Computed values

When the etch step (*O)Si(OH)3 + HCOOH(g) → *OH + Si(OCHO)(OH)3(g) (HCOOH breaking the last Si-O back bond; once the site has reacted with 2 H2O) on (101) surface of α-cristobalite SiO2 with a single-silanol density of 4.9 nm⁻² (1.63 nm² supercell) is calculated with r2SCAN+rVV10, the Si-O distance at the transition state (a bond that the reaction forms) is 1.82 Å, the O-H distance at the transition state (a bond that the reaction forms) is 1.00 Å, the O-H distance at the transition state (a bond that the reaction breaks) is 1.81 Å and the Si-O distance at the transition state (a bond that the reaction breaks) is 1.94 Å.